Computed values

According to GFN1-xTB (tight binding), trigonal B4NP2As (P3m1) has a bulk modulus B of 187 GPa.